DFT results

Formula & Space group & Functional & Result \\
\hline
InVI3 & Cmcm & r2SCAN+rVV10 & density 5.43 g/cc; energy above the lowest-energy combination of other phases 39 meV atom⁻¹; cohesive energy of the solid 3.04 eV atom⁻¹ \\
Sc₂Hf₁₄Ga₅C₁₀Br & P6̄m2 & r2SCAN & density 10.61 g/cc; energy above the lowest-energy combination of other phases 26 meV atom⁻¹; cohesive energy of the solid 6.86 eV atom⁻¹; DOS at the Fermi level 0.22 per eV per atom \\
SrZr₂CN₂ & P3̄m1 & r2SCAN & density 6.10 g/cc; cohesive energy of the solid 6.40 eV atom⁻¹; DOS at the Fermi level 0.07 per eV per atom \\
NiCu₂Zn₂ & I4/mmm & r2SCAN & density 8.83 g/cc; energy above the lowest-energy combination of other phases 15 meV atom⁻¹; cohesive energy of the solid 3.22 eV atom⁻¹; DOS at the Fermi level 0.33 per eV per atom \\
Au₃Zn & I4/mmm & r2SCAN & density 16.38 g/cc; energy above the lowest-energy combination of other phases 15 meV atom⁻¹; cohesive energy of the solid 3.07 eV atom⁻¹; DOS at the Fermi level 0.22 per eV per atom \\
SnSi₉ & I4̄ & r2SCAN & density 2.89 g/cc; energy above the lowest-energy combination of other phases 45 meV atom⁻¹; cohesive energy of the solid 4.48 eV atom⁻¹ \\
Ta₂NiS₆ & P3̄1m & r2SCAN+rVV10 & density 5.78 g/cc; energy above the lowest-energy combination of other phases 56 meV atom⁻¹; cohesive energy of the solid 5.38 eV atom⁻¹ \\
ZnBeTe₂ & P4̄m2 & r2SCAN+rVV10 & density 5.43 g/cc; energy above the lowest-energy combination of other phases 18 meV atom⁻¹; cohesive energy of the solid 3.12 eV atom⁻¹ \\
MnScAlO₄ & Pnma & r2SCAN+U & density 3.84 g/cc; energy above the lowest-energy combination of other phases 75 meV atom⁻¹ \\
Sc2Mg3Sn3 & P63/mcm & r2SCAN & density 4.47 g/cc; energy above the lowest-energy combination of other phases 38 meV atom⁻¹; cohesive energy of the solid 3.31 eV atom⁻¹; DOS at the Fermi level 0.22 per eV per atom \\
AcO & P3̄m1 & r2SCAN+rVV10 & density 8.73 g/cc; cohesive energy of the solid 6.33 eV atom⁻¹; DOS at the Fermi level 0.272 per eV per atom \\
Li₂Nb₃O₆H & P6̄m2 & r2SCAN & density 5.71 g/cc; energy above the lowest-energy combination of other phases 18 meV atom⁻¹; cohesive energy of the solid 5.90 eV atom⁻¹ \\